First-principles data

YbGeP2 in #156, with the lattice vectors of EuGeP2 by DFT-PBEsol => avg. Fermi velocity v_F 1.939 10⁵ m/s
hcp La, +1.6% biaxial strain in (0001), no Poisson relaxation by PBEsol+SOC (remark: doubtful) => avg. Fermi velocity v_F 3.177 10⁵ m/s
CsCl-type ZrRu by DFT-r2SCAN (remark: doubtful) => avg. Fermi velocity v_F 6.651 10⁵ m/s
ordered Ta0.5Nb0.5As0.5P0.5 in #44, +2% [100] uniaxial strain, lateral dimensions fixed by DFT-PBE => avg. Fermi velocity v_F 3.140 10⁵ m/s, strain energy E_s 5.991 meV/atom, uniaxial stress (+ tensile, − compressive) 5.909 GPa
RuSi in #225 by DFT-PBE => avg. Fermi velocity v_F 3.188 10⁵ m/s, ΔE relative to P213 653.1 meV/atom
dhcp Au, uniaxial strain ∥ [0001]: -1.5% by TPSS => avg. Fermi velocity v_F 13.09 10⁵ m/s
alabandite (MnS), with the lattice vectors of MnSe by DFT (LDA) => avg. Fermi velocity v_F 5.271 10⁵ m/s, spin polarisation near the Fermi level -14.71 %, maximum spin magnetic moment on a single atom 3.901 Bohr magnetons; vs experiment: unstrained MnS (α, Fm-3m): ordered moment 5 μB (for Mn, low temperature, neutron diffraction)
L12 Ni3Si by DFT-PBEsol => avg. Fermi velocity v_F 1.681 10⁵ m/s, arithmetic mean of the Voigt and Reuss shear moduli 119.0 GPa, Young's modulus (Voigt–Reuss–Hill average) 308.0 GPa, elastic stiffness coefficient c11 363.2 GPa, elastic stiffness coefficient c12 191.8 GPa, elastic stiffness coefficient c44 148.3 GPa; vs experiment: Young's modulus 139.3 GPa